First-principles data

- Co3FeSi4 (space group #146), (01-12) face, Si-terminated, with CoSi and Co beneath and, on the other side, Si-terminated, with CoSi and Fe beneath: r2SCAN mean surface energy γ 2.11 J/m2, average of the principal surface stresses (mean of both faces, tension positive) 2.7 N/m
- GaRhCaBa (space group #160): r2SCAN+rVV10 theoretical band gap Eg 0.0 eV
- alpha-MnMoO4 (space group C2/m), (110) surface, ending in O over O and Mn2O4, from the bulk band edges: r2SCAN+U ionisation energy 5.8 eV
- BaGeTeO6 (space group P-6c2), F on O's site, in the growth that favours it most: r2SCAN with HSE06 band edges formation energy ΔEf with the Fermi level at the center of the bandgap 0.59 eV